Crystal; Space group; Theory; Computed band gap [eV]
Ca3SbN; P63/mmc; hybrid DFT (HSE06); 1.2
C₂H₃AgN₄; C2/c; hybrid DFT (HSE06); 4.9
CsHgPu2Cl8; P2/m; hybrid DFT (HSE06); 0.2
C₁₄H₁₄Cl₂N₄Zn; P2₁; hybrid DFT (HSE06); 5.3
Ba₂MnTaO₆; I4/mmm; GW (G0W0@r²SCAN); 2.2
CuZnIrO₄; Imma; hybrid DFT (HSE06); 1.3
Sc₅As₂Se₂; Cmce; DFT (r2SCAN); 0.0
strontium thioaluminate (SrAl₂S₄); Cccm; hybrid DFT (HSE06); 5.0
NaBaBS₃; C2/m; hybrid DFT (HSE06); 3.2
Rb2NaMoOF5; Fmm2; hybrid DFT (HSE06); 2.2
La₂PdPt; R3̄m; DFT (r2SCAN); 0.0
LaScSe₂; R3̄m; DFT (r2SCAN); 0.0
Y3Ag4Ga4; Immm; DFT (r2SCAN); 0.0
Ba₂EuRuO₆; C2/m; DFT (r2SCAN); 0.3
CsCu₂NiBr₈; C2/m; hybrid DFT (HSE06); 0.0
oxovanadium(V) phosphate (VO(PO₄)); P2₁/c; hybrid DFT (HSE06); 3.3